First-principles data

| compound | symmetry | theory | result |
|---|---|---|---|
| Na$_2$CdFeCl$_6$ | P1 | r²SCAN+U | electron mass (at 18° from [10−1]) 1.4 m_e; electron mass (at 19° from b) 1.7 m_e; electron mass (at 5° from [1−11]) 44 m_e |
| NaCuCd$_2$F$_8$ | Cmmm | r2SCAN | electron mass (along a) 5.6 m_e; electron mass (along b) 6.2 m_e; electron mass (along c) 41 m_e |